Simulation summary

formation of RuO3(OH)F from RuO4 and HF via gas-phase addition by PW6B95-D3(BJ)//ωB97X-D3(BJ) (remark: not checked against measurements) → enthalpy barrier at 298 K with respect to the free reactants on the singlet potential energy surface 103.5 kJ/mol
a free-standing (001) film of 6 cation layers cut from monoclinic (P21/c) HfO2, 2×1 cell, bare, doped with 1 Ba for Hf and 1 O vacancy per 53 Å² cell, dopants in the outermost cation layer by r2SCAN on r2SCAN+rVV10 geometries (remark: not checked against measurements; includes a lasting rearrangement of the host) → E_sol(Ba) per Ba, rocksalt BaO absorbed, monoclinic HfO2 expelled -1.744 eV per Ba, change in the vacuum level difference across the slab relative to the undoped slab (surface closer to the dopants minus surface farther away) -1.85 eV